Computed values

ωB97M-V/SMD//B3LYP-D4 gives the aqueous cleavage of the Si-N bond of the silicon oxynitride cluster model Si(OSiH3)(NH2)2-NHSiH3 by HF2⁻ with NH4⁺ (3 additional explicit water molecules, 1 M preassociated etchant, associative pathway) (remark: this method missed its lab check) a Gibbs energy of the third intermediate relative to the separated reactants (adduct, 25 °C) of -59.9 kJ/mol, a Gibbs energy of the fourth transition state relative to the separated reactants (2 H transfers, 25 °C) of -10.8 kJ/mol, a Gibbs energy of the fourth intermediate relative to the separated reactants (adduct, 25 °C) of -24.8 kJ/mol, a Gibbs energy of the fifth transition state relative to the separated reactants (Si-N breaks, 25 °C) of -7.1 kJ/mol and a Gibbs energy of the product complex relative to the separated reactants (25 °C) of -95.1 kJ/mol.
PBEsol (partly with r²SCAN force constants) + T-matrix and Boltzmann transport predicts that V_Sb in gallium antimonide-I (q = +3, without phonon-carrier scattering) (remark: the same calculation in r2SCAN missed its lab check on dopants that give free carriers; the defect's scattering is probably a little low; the host's gap nearly or wholly closes in this functional; a lower structure may have been missed; this charge state may not be the stable one) has a lattice thermal conductivity at 300 K (1e17 defects/cm³) of 29.7 W/(m K), a lattice thermal conductivity at 300 K (1e18 defects/cm³) of 27.5 W/(m K), a lattice thermal conductivity at 300 K (1e19 defects/cm³) of 19.0 W/(m K), a lattice thermal conductivity at 300 K (1e20 defects/cm³) of 8.31 W/(m K) and a lattice thermal conductivity at 300 K (1e21 defects/cm³) of 2.61 W/(m K).
r2SCAN meta-GGA predicts that the C_O defect in HZO (Pc, monoclinic) (orthorhombic (polar), (001) planes occupied alternately by Hf and Zr, defect charge +3, O site with CN = 4, C1 local symmetry) has a mean distance from C to 2 O neighbours (for the defect's C) of 1.394 Å and a net spin moment of 1 μB.
HSE06-D3(BJ)//r²SCAN+rVV10 with a ωB97M-V cluster correction predicts that the etch step Br2(g) → Br (held as an anion, near the surface but with no covalent bond to it) + Br (on a further Si and its neighbour Si), with the surface's Si-Si parted (the first reaction of Br2 near the Si-Si chain bond of (*Si)(*SiH)2SiBr) on Si(110):H (1 H per top Si) (computational cell spanning 1.25 nm² in the surface plane) (remark: r2SCAN+rVV10 missed its lab check on barriers; a lower path may exist; another bond may react more easily) has an activation barrier (from the adsorbed state) of 1.33 eV, a transition-state energy (relative to the separated reactants) of 0.99 eV, a reverse barrier of 0.63 eV and an overall barrier (largest rise from any state to a later one) of 1.33 eV.
rev-vdW-DF2 gives TiN(100) with B in subsurface interstitial sites (areal boron concentration 1.4 nm⁻², lowest-energy configuration with the atom 2.15–4.3 Å below the surface) (remark: this method missed its lab check on pure metals) an absorption energy (B taken from gaseous BH3 minus 3/2 H2, negative if exothermic) of 4.04 eV and an energy relative to B on the surface of 3.40 eV.
DFT (PBEsol) gives the band of the bend of OH bonded to three Mo (the higher in wavenumber of 2 such; one mode per cell) at the reacting site after the step H2O → OH* + H* (H2O dissociates at a bond to H) on clean (110) surface of molybdenum (cell covering 1.1 square nanometres) (remark: not checked against measurements; the product may have lower forms) an infrared intensity (per cell, field normal to the surface) of 0.1 km/mol.
HSE06 on r²SCAN geometries predicts that a Zn atom (with a share of the trapped electrons; neighbours O at 1.96 and 1.98 Å; H at 2.00 Å; nearest metal Ga at 2.47 Å; 1.53 Å from the defect) at an O vacancy holding one H (charge -1; as H on metal; the missing O was bonded to 1 In, 1 Ga and 1 Zn; nearest metals Zn at 1.5 Å, Ga at 1.8 Å, In at 2.0 Å, Ga at 2.7 Å and Zn at 3.5 Å) in amorphous In-Ga-Zn-O (In:Ga:Zn = 2:1:1) (remark: such values missed their lab check; a learned potential made the glass; the structure isn't a minimum in HSE06; it may ionize in a larger cell; metals trap two of the electrons, and in HSE06 such forms are almost never as stable as charge +1) has a quadrupole coupling C_Q of ⁶⁷Zn of 43.3 MHz and a field-gradient asymmetry η of 0.39.
HSE06 hybrid DFT predicts that Mg-for-S substitution in a freestanding 2H-phase MoS2 monolayer (remark: such values missed their lab check) has a transition level above valence band (+2/+1) of -0.37 eV, a transition level below conduction band (+2/+1) of 2.59 eV, a transition level relative to the vacuum level (+2/+1) of -6.75 eV, a transition level above valence band (+1/0) of 0.60 eV, a transition level below conduction band (+1/0) of 1.62 eV and a transition level relative to the vacuum level (+1/0) of -5.77 eV.
r²SCAN ΔSCF on r²SCAN+rVV10 geometries gives a C atom (bonded to H and 2 C; one of 5 alike) of intact adsorbed aniline on hydroxylated monoclinic HfO2(-111), with 2.3 terminal OH, 2.3 bridging OH and 2.3 H2O per nm² (coverage 0.76 per nm²) (remark: not checked against measurements) a core-level C 1s binding-energy shift (relative to C bonded to H and 2 C in gaseous aniline, a mean over 5 such atoms) of -0.07 eV, an initial-state part of the C 1s shift (relative to C bonded to H and 2 C in gaseous aniline, a mean over 5 such atoms) of 0.94 eV and a final-state (screening) part of the C 1s shift (relative to C bonded to H and 2 C in gaseous aniline, a mean over 5 such atoms) of -1.01 eV.
harmonic transition-state theory on r²SCAN+rVV10//rev-vdW-DF2 gives the reaction CH3OH* → CH3O* + H* on Al-terminated D023-ZrAl3(110) (remark: the same calculation in rev-vdW-DF2 missed its lab check on barriers) a log10 of the forward rate constant in s⁻¹ (200 °C) of 9.2, a log10 of the forward rate constant in s⁻¹ (300 °C) of 9.9, a log10 of the forward rate constant in s⁻¹ (400 °C) of 10.3, a log10 of the backward rate constant in s⁻¹ (300 °C, per site at unit coverages) of -2.8 and a log10 of the reaction probability per collision from the gas (300 °C) of 0.0.
HSE06 on r²SCAN geometries gives a Ga atom (bonded to 4 O; 3.28 Å from the defect) at an O vacancy (charge +2; the missing O was bonded to 1 Ga and 2 Zn; nearest metals Zn at 2.4 Å, Zn at 2.5 Å, Ga at 3.0 Å, Zn at 3.1 Å and Ga at 3.3 Å) in amorphous In-Ga-Zn-O (In:Ga:Zn = 1:1:2) (remark: such values missed their lab check; a learned potential made the glass) a quadrupole coupling C_Q of ⁷¹Ga of 8.0 MHz.
r2SCAN meta-GGA gives a vanadium-on-scandium substitution in cubic AlSc (Pm-3m, cubic) (rich limits from the elemental reference phases or the onset of spontaneous vacancy formation, neglecting secondary compound phases) (remark: not checked against measurements) a solution energy (Sc-rich, V from bulk V) of 1.20 eV and a solution energy (Al-rich, V from bulk V) of 0.21 eV.
PW6B95-D3(BJ)//ωB97X-D3(BJ) gives an intermediate of the gas-phase reaction Hf(MeCp)2(CH3)2 + HOSiH2OSiH2OH → Hf(OSiH2OSiH2OH)(MeCp)2(CH3) + CH4 (singlet, whose only reacting bonds are the old H-O and the new H-C; path: direct proton transfer from the second OH; second reactant: a molecular model of a pair of neighbouring silanols; surface modeled: silica) (remark: not checked against measurements) an enthalpy at 298 K relative to the separated reactants of -216.3 kJ/mol.
HSE06 hybrid DFT gives the N_O–Si_Hf pair in hafnon (hafnium silicate) (minimum-energy configuration at every charge state) (remark: the supercell may bias an open shell's anisotropy; not checked against measurements) a change in formation energy at a hydrostatic volume change of -1.5% (charge 0) of -234 meV, a change in formation energy at -2% biaxial strain in the (001) plane (charge 0) of -898 meV and a change in formation energy at -1% strain under uniaxial stress along [100] in the most favourable orientation (charge 0) of -231 meV.
PBEsol on HSE06 geometries gives the C_O–Si_Zr pair in baddeleyite (zirconia) (charge +1, spin 1/2, on the O site with 4 Zr at a mean 2.21 Å, about C1 symmetry, nucleus: C with 1 O at 1.43 Å, 1 Si at 1.86 Å and 2 Zr at 2.38 to 2.79 Å, part of the defect and with the most spin) (remark: this charge is never the stable one) an isotropic ¹³C hyperfine coupling a of 77.5 MHz, an axial ¹³C hyperfine coupling b (A∥ = a + 2b) of 61.2 MHz and a net spin on the atom (in its Voronoi cell) of 0.665 electrons.
HSE06 hybrid DFT gives the Cr_i defect in monoclinic arsenic triselenide (P2_1/c, monoclinic) a distance from the Cr atom to its nearest neighbour, Se (charge +2) of 2.57 Å, a distance from the Cr atom to its nearest neighbour, Se (charge +1) of 2.65 Å and a distance from the Cr atom to its nearest neighbour, Se (charge -2) of 2.49 Å.
rev-vdW-DF2 predicts that the reaction Ni(EtCp)2(g) + 3 Al(N(CH3)2)3(g) → NiAl3(s) + 23/2 C2H2(g) + 9 HCN(g) + 20 H2(g) (remark: this method missed its lab check, putting depositions too far uphill) has an electronic reaction energy of 48.98 eV, a reaction free energy with each gas at 1 bar (200 °C) of 18.16 eV, a reaction free energy with each gas at 1 bar (300 °C) of 12.96 eV and a reaction free energy with each gas at 1 bar (400 °C) of 7.70 eV.
r2SCAN meta-GGA predicts that NaCl-type AlN with 16.7% Mg and 16.7% Sn substitution on the cation sublattice (fully relaxed Al32Mg8Sn8N48 supercell, one special quasi-random structure) (remark: the same calculation in HSE06 missed its lab check) has a computed band gap (counting any defect levels) of 3.4 eV.
HSE06 hybrid DFT predicts that the B_Al–v_Al pair in wurtzite aluminum nitride (net charge -1, spin quantum number 1, approx. C1 local symmetry) has a net spin on all the Al atoms of 0.01 electrons, a net spin on all the B atoms of -0.01 electrons and a net spin on all the N atoms of 2.00 electrons.
rev-vdW-DF2 predicts that atomic H on CO-precovered Ru(10-15) (5.9 CO/nm²) (1.69 nm² of surface per periodic cell) has a shortest bond from adsorbate H to surface Ru of 1.88 Å.
r²SCAN with HSE06 band edges predicts that interstitial Mn in zinc-blende CdS (F-43m) (remark: a lower state may be missing; a further charge may be stable) has a highest stable charge of 2 e and a lowest stable charge of 1 e.
PBEsol on r²SCAN geometries predicts that the Hf_W defect in trigonal ditungsten carbide (P-31m, trigonal) (rich limits from the elemental reference phases or the onset of spontaneous vacancy formation, neglecting secondary compound phases) (remark: not checked against measurements) has a solution energy (W-rich, Hf from bulk Hf) of -1.39 eV and a solution energy (C-rich, Hf from bulk Hf) of -1.49 eV.
RPBE//r²SCAN+rVV10 gives the ligand transfer F* + Al(CH3)2(OCH3) → OCH3* + AlF(CH3)2, which hands OCH3 to a top La atom (originally bonded to 9 F) on (0001) LaF3 (simulation cell with a 1.33 nm² cross-section parallel to the surface) (remark: r2SCAN+rVV10 missed its lab check on barriers; a higher saddle may lie on the way; a lower path may exist; other bonds change too) an activation barrier (from the adsorbed state) of 1.08 eV, a transition-state energy (relative to the separated reactants) of 0.19 eV, a reverse barrier (from the adsorbed products) of 0.84 eV and an overall barrier (largest rise from any state to a later one, desorption included) of 1.08 eV.
CCSD(T)//ωB97X-D3(BJ) gives the gas-phase dissociative electron attachment e⁻ + GeCl3(NCO) → GeCl3⁻ + NCO (remark: not checked against measurements) a thermochemical threshold energy at 0 K of 0.17 eV.